Bis(ethylcyclopentadienyl)ruthenium adsorbed on a full inhibitor layer of tris(dimethylamino)(methyl)silane (bound by SiMe(NMe2)3 + H* → SiC5H15N2* + C2H7N; 0.7 per nm²) on methylated amorphous SiO2 (a model of SiOCH), with 2.8 Si-CH3 and 1.4 OH per nm² (1.45 nm² cell) was studied in r²SCAN+rVV10 (remark: one patch of a glass that a learned potential made; the slab may have a lower form), where its nearest-neighbor distance from the molecule's Ru to surface H equals 3.21 Å, its vertical position of the precursor's Ru atom relative to the topmost non-hydrogen atom of the unperturbed layer, positive above equals 0.3 Å and its total Bader charge of the adsorbed molecule equals 0.01 e.